Computed values

[r2SCAN meta-GGA] TiNb₃Al₂C₂ (P3m1, No. 156): Ti 3d contribution to N(EF) in states per eV per Ti atom = 0.82, Nb 4d contribution to N(EF) in states per eV per Nb atom = 0.56, Al 3p contribution to N(EF) in states per eV per Al atom = 0.15, C 2p contribution to N(EF) in states per eV per C atom = 0.068
[r2SCAN meta-GGA] BaPdGeSi₂ (I4mm, No. 107): Ba 5d contribution to N(EF) in states per eV per Ba atom = 0.21, Pd 4d contribution to N(EF) in states per eV per Pd atom = 0.20, Ge 4s contribution to N(EF) in states per eV per Ge atom = 0.027, Ge 4p contribution to N(EF) in states per eV per Ge atom = 0.29, Si 3p contribution to N(EF) in states per eV per Si atom = 0.35
[r2SCAN meta-GGA] Au₈Si (I4/mmm, No. 139): Au 5d contribution to N(EF) in states per eV per Au atom = 0.10, Si 3p contribution to N(EF) in states per eV per Si atom = 0.60
[r2SCAN meta-GGA] TaNiRh₂ (P4/mmm, No. 123): Ta 5d contribution to N(EF) in states per eV per Ta atom = 0.13, Ni 3d contribution to N(EF) in states per eV per Ni atom = 0.50, Rh 4d contribution to N(EF) in states per eV per Rh atom = 0.37
[r2SCAN+rVV10] SrLa2Bi2 (P4/mbm): Sr 4d contribution to N(EF) in states per eV per Sr atom = 0.24, La 5d contribution to N(EF) in states per eV per La atom = 0.43, La 4f contribution to N(EF) in states per eV per La atom = 0.041, Bi 6s contribution to N(EF) in states per eV per Bi atom = 0.004, Bi 6p contribution to N(EF) in states per eV per Bi atom = 0.048
[r2SCAN+U] AlCrGeO₆ (P4₂nm, No. 102): Al 3p contribution to N(EF) in states per eV per Al atom = 0.009, Cr 3d contribution to N(EF) in states per eV per Cr atom = 0.28, Ge 4s contribution to N(EF) in states per eV per Ge atom = 0.001, Ge 4p contribution to N(EF) in states per eV per Ge atom = 0.008, O 2p contribution to N(EF) in states per eV per O atom = 0.070
[r2SCAN meta-GGA] Sc₂CO (R3̄m, No. 166): Sc 3d contribution to N(EF) in states per eV per Sc atom = 0.022, C 2p contribution to N(EF) in states per eV per C atom = 0.034, O 2p contribution to N(EF) in states per eV per O atom = 0.007
[r2SCAN meta-GGA] V2AlC MAX phase (P63/mmc): V 3d contribution to N(EF) in states per eV per V atom = 1.08, Al 3p contribution to N(EF) in states per eV per Al atom = 0.096, C 2p contribution to N(EF) in states per eV per C atom = 0.042
[r2SCAN meta-GGA] Pr₅Ru₃Al₂ (I2₁3, No. 199): Pr 5d contribution to N(EF) in states per eV per Pr atom = 0.54, Ru 4d contribution to N(EF) in states per eV per Ru atom = 0.45, Al 3p contribution to N(EF) in states per eV per Al atom = 0.52
[r2SCAN meta-GGA] La3MgAg4 (P4/mmm): La 5d contribution to N(EF) in states per eV per La atom = 1.35, La 4f contribution to N(EF) in states per eV per La atom = 0.14, Ag 4d contribution to N(EF) in states per eV per Ag atom = 0.070
[r2SCAN meta-GGA] CaMgRh (Imma): Ca 3d contribution to N(EF) in states per eV per Ca atom = 0.34, Rh 4d contribution to N(EF) in states per eV per Rh atom = 0.41
[r2SCAN meta-GGA] Sc₂CoRh₅B₂ (P4/mbm, No. 127): Sc 3d contribution to N(EF) in states per eV per Sc atom = 0.27, Co 3d contribution to N(EF) in states per eV per Co atom = 0.85, Rh 4d contribution to N(EF) in states per eV per Rh atom = 0.53, B 2p contribution to N(EF) in states per eV per B atom = 0.19